Simulation summary

- O2 adsorbed on GaN(10-10), with one F on each top Ga and one H on each top N, coverage 1.01 per nm², intact: r2SCAN+rVV10 (remark: at best metastable, as a reacted form is lower in r2SCAN+rVV10) d_min(O_ads···H_surf), nonbonded 2.46 Å, largest-magnitude change in O-O bond length on adsorption (signed) -0.001 Å
- O2 adsorbed on Ge(100)-(2×1), with one SH and one H on each dimer, and every SH on the same side of the row, coverage 0.78 per nm², intact: r2SCAN+rVV10 (remark: at best metastable, as a reacted form is lower in r2SCAN+rVV10) d_min(O_ads···H_surf), nonbonded 2.78 Å, largest-magnitude change in O-O bond length on adsorption (signed) 0.001 Å